olivine-type Mg2SnSe4; r2SCAN+rVV10; mean Mg Bader volume 6.2 Å3; mean Sn Bader volume 20.7 Å3; mean Se Bader volume 35.4 Å3
WIr2 (space group Pnma); DFT (r2SCAN); mean W Bader volume 12.4 Å3; mean Ir Bader volume 15.8 Å3
Rb2WBr2Cl4 (space group I4/mmm); r2SCAN+U+rVV10; mean Rb Bader volume 27.6 Å3; mean W Bader volume 13.3 Å3; mean Br Bader volume 35.2 Å3; mean Cl Bader volume 30.4 Å3
SrPbSnBr6 (space group P4_2nm); r2SCAN+rVV10; mean Sr Bader volume 19.8 Å3; mean Pb Bader volume 25.5 Å3; mean Sn Bader volume 23.6 Å3; mean Br Bader volume 43.1 Å3
InUCl4 (space group C2/c); r2SCAN+U; mean In Bader volume 36.3 Å3; mean U Bader volume 22.0 Å3; mean Cl Bader volume 34.2 Å3
Mn3PdN antiperovskite; DFT (r2SCAN); mean Mn Bader volume 10.9 Å3; mean Pd Bader volume 20.6 Å3; mean N Bader volume 9.7 Å3
Na2InPuBr6 (space group R3); r2SCAN+U; mean Na Bader volume 10.0 Å3; mean In Bader volume 32.6 Å3; mean Pu Bader volume 22.0 Å3; mean Br Bader volume 43.3 Å3
NbPd2Zn (space group P4/mmm); DFT (r2SCAN); mean Nb Bader volume 14.3 Å3; mean Pd Bader volume 17.2 Å3; mean Zn Bader volume 11.3 Å3
Cs2Cu3CoF10 (space group P-1); r2SCAN+U; mean Cs Bader volume 33.8 Å3; mean Cu Bader volume 10.2 Å3; mean Co Bader volume 9.0 Å3; mean F Bader volume 14.0 Å3
scandium monoxide (ScO) (space group P6_3/m); DFT (r2SCAN); mean Sc Bader volume 13.4 Å3; mean O Bader volume 17.4 Å3
C18H20CoN4O6 (space group P-1); r2SCAN+rVV10; mean N Bader volume 13.1 Å3; mean H Bader volume 5.2 Å3; mean Co Bader volume 9.2 Å3; mean C Bader volume 9.6 Å3; mean O Bader volume 15.6 Å3
C16H17ClN4OS (space group P-1); r2SCAN+rVV10; mean C Bader volume 9.2 Å3; mean H Bader volume 6.2 Å3; mean O Bader volume 17.6 Å3; mean N Bader volume 16.5 Å3; mean S Bader volume 26.2 Å3; mean Cl Bader volume 30.9 Å3
Zr2Rh5Sn (space group Pbam); DFT (r2SCAN); mean Zr Bader volume 12.2 Å3; mean Rh Bader volume 17.5 Å3; mean Sn Bader volume 16.3 Å3
Cs4Ce3USe8 (space group R-3m); r2SCAN+rVV10; mean Cs Bader volume 38.6 Å3; mean Ce Bader volume 21.8 Å3; mean U Bader volume 23.2 Å3; mean Se Bader volume 39.2 Å3
Mo2Cr4Ge3C3 (space group C2/c); DFT (r2SCAN); mean Mo Bader volume 12.8 Å3; mean Cr Bader volume 9.6 Å3; mean Ge Bader volume 18.0 Å3; mean C Bader volume 10.2 Å3
Ba6Mg7F26 (space group Immm); DFT (r2SCAN); mean Ba Bader volume 22.8 Å3; mean Mg Bader volume 4.4 Å3; mean F Bader volume 14.0 Å3
FePd2Cu2 (space group C2/m); DFT (r2SCAN); mean Fe Bader volume 10.8 Å3; mean Pd Bader volume 15.9 Å3; mean Cu Bader volume 11.6 Å3
CaZn (space group Cmcm); DFT (r2SCAN); mean Ca Bader volume 16.9 Å3; mean Zn Bader volume 35.4 Å3
Ba2Pt3AuGe4 (space group P-4m2); DFT (r2SCAN); mean Ba Bader volume 23.7 Å3; mean Pt Bader volume 24.4 Å3; mean Au Bader volume 23.0 Å3; mean Ge Bader volume 17.3 Å3
Te3Se (space group Im-3m); r2SCAN+rVV10; mean Te Bader volume 30.2 Å3; mean Se Bader volume 26.8 Å3
C12H8FeN4S2 (space group C2/c); r2SCAN+rVV10; mean Fe Bader volume 8.5 Å3; mean C Bader volume 10.7 Å3; mean N Bader volume 13.3 Å3; mean H Bader volume 5.9 Å3; mean S Bader volume 27.4 Å3
AuGe (space group Fddd); DFT (r2SCAN); mean Au Bader volume 21.9 Å3; mean Ge Bader volume 16.1 Å3
Ba4CeS6 (space group R-3c); r2SCAN+rVV10; mean Ba Bader volume 27.6 Å3; mean Ce Bader volume 17.8 Å3; mean S Bader volume 33.0 Å3
HgInNpI6 (space group P312); r2SCAN+U; mean Hg Bader volume 47.5 Å3; mean In Bader volume 18.0 Å3; mean Np Bader volume 23.7 Å3; mean I Bader volume 51.0 Å3
Hf6Ni7Ga16 (space group Fm-3m); DFT (r2SCAN); mean Hf Bader volume 15.2 Å3; mean Ni Bader volume 13.8 Å3; mean Ga Bader volume 14.9 Å3
Rb2SnTe3O12 (space group R-3m); DFT (r2SCAN); mean Rb Bader volume 27.8 Å3; mean Sn Bader volume 9.6 Å3; mean Te Bader volume 8.3 Å3; mean O Bader volume 14.6 Å3
IrIn6Sb2 (space group P-62m); r2SCAN+rVV10; mean Ir Bader volume 24.3 Å3; mean In Bader volume 22.2 Å3; mean Sb Bader volume 31.2 Å3
CrCo3Ni4 (space group I4/mmm); DFT (r2SCAN); mean Cr Bader volume 9.6 Å3; mean Co Bader volume 10.7 Å3; mean Ni Bader volume 11.2 Å3
LiCu5F12 (space group Cmmm); DFT (r2SCAN); mean Li Bader volume 3.0 Å3; mean Cu Bader volume 8.3 Å3; mean F Bader volume 13.0 Å3
HfCrMn (space group Imma); DFT (r2SCAN); mean Hf Bader volume 15.7 Å3; mean Cr Bader volume 15.4 Å3; mean Mn Bader volume 16.4 Å3
AgAuCr2Se4 (space group P-6m2); DFT (r2SCAN); mean Ag Bader volume 27.5 Å3; mean Au Bader volume 29.0 Å3; mean Cr Bader volume 10.6 Å3; mean Se Bader volume 25.9 Å3
Ca2YHfAs4 (space group P2/m); DFT (r2SCAN); mean Ca Bader volume 14.0 Å3; mean Y Bader volume 15.3 Å3; mean Hf Bader volume 14.7 Å3; mean As Bader volume 33.9 Å3